{"formula": "thallium gold oxide (TlAu3O6)", "sg": "C2/m, monoclinic", "case": "2D form, number of layers: 2", "xc": "LDA", "cleavage energy [J/m2]": 0.61}
{"formula": "Ca-Ag-Al compound Ca3Ag2Al7", "sg": "R-3m, rhombohedral", "case": "Cd atom occupying an Ag lattice site, site fraction 1/8", "xc": "r²SCAN+SOC", "substitution energy [eV]": 0.39}